First-principles data

1. NiCoAl₄ (P3m1): r2SCAN ρ_calc 4.668 g/cm³, nearest-neighbor distance averaged over all atoms 2.501 Å, lattice constant a 2.762 Å, c 12.15 Å, ⟨dNN⟩ (Co site, 12-fold coordination) 2.610 Å
2. SrNiSe3 (P63mc): r2SCAN ρ_calc 5.478 g/cm³, nearest-neighbor distance averaged over all atoms 2.589 Å, lattice constant a 6.569 Å, ⟨dNN⟩ (Se site, 2-fold coordination) 2.422 Å
3. V2Mo2O7 (C2/m): r2SCAN ρ_calc 4.974 g/cm³, nearest-neighbor distance averaged over all atoms 1.924 Å, lattice constant a 5.907 Å, lattice constant b 8.632 Å, c 5.426 Å, lattice angle β of the conventional cell 101.6 °
4. Ca2Ag2STeF2 (P4mm): rev-vdW-DF2 ρ_calc 5.469 g/cm³, nearest-neighbor distance averaged over all atoms 2.555 Å, lattice constant a 4.026 Å, c 9.244 Å, ⟨dNN⟩ (Ag site, 8-fold coordination) 2.823 Å
5. Ta₃Cr₂Rh (P4/mmm): r2SCAN ρ_calc 13.78 g/cm³, nearest-neighbor distance averaged over all atoms 2.657 Å, lattice constant a 3.106 Å, c 9.365 Å, ⟨dNN⟩ (Cr site, 14-fold coordination) 2.855 Å
6. VFeCoRh (Pmmm): PBEsol ρ_calc 9.618 g/cm³, nearest-neighbor distance averaged over all atoms 2.535 Å, lattice constant a 3.575 Å, lattice constant b 3.595 Å, c 3.609 Å, ⟨dNN⟩ (Rh site, 12-fold coordination) 2.541 Å
7. TiTaMn₄ (P3̄m1): PBEsol ρ_calc 9.984 g/cm³, nearest-neighbor distance averaged over all atoms 2.454 Å, lattice constant a 4.715 Å, c 7.752 Å, ⟨dNN⟩ (Ta site, 16-fold coordination) 2.807 Å
8. USn (I4₁/amd): PBEsol ρ_calc 12.54 g/cm³, nearest-neighbor distance averaged over all atoms 3.118 Å, lattice constant a 4.409 Å, c 9.717 Å, minimum distance from Sn to any other atom 3.118 Å
9. Cd₅CuO₆ (P31m): PBEsol ρ_calc 6.569 g/cm³, nearest-neighbor distance averaged over all atoms 2.082 Å, lattice constant a 6.139 Å, c 5.589 Å, ⟨dNN⟩ (Cu site, 4-fold coordination) 1.953 Å
10. Pb3Mg3Se2Te4 (Cm): PBEsol ρ_calc 5.448 g/cm³, nearest-neighbor distance averaged over all atoms 2.766 Å, lattice constant a 15.60 Å, lattice constant b 4.724 Å, c 11.28 Å, lattice angle β of the conventional cell 91.63 °
11. Co₅Al₄Ge (P4/mmm): PBEsol ρ_calc 6.943 g/cm³, nearest-neighbor distance averaged over all atoms 2.440 Å, lattice constant a 2.834 Å, c 14.15 Å, ⟨dNN⟩ (Ge site, 8-fold coordination) 2.428 Å
12. Ba3Si4 (Immm): r2SCAN ρ_calc 4.359 g/cm³, nearest-neighbor distance averaged over all atoms 2.857 Å, lattice constant a 4.091 Å, lattice constant b 5.094 Å, c 19.16 Å, average distance from the Si site to its first coordination shell 2.419 Å